Calculated properties

* TiSnS4 (P2/m, monoclinic), 2D sheet, 1L: PBE+D3(BJ) cleavage energy 0.4 J/m²
* SbAsO4 (P21/m), sheet, 1 layer: SevenNet-0+D3(BJ) (machine-learned potential) cleavage energy 0.5 J/m²
* Ga2TeSe (R3m, rhombohedral), 2D sheet, 2L: PBE+D3(BJ) cleavage energy 0.3 J/m²
* MgSn3O4 (I4mm, tetragonal), 2D sheet, 1L: rev-vdW-DF2 cleavage energy 0.3 J/m²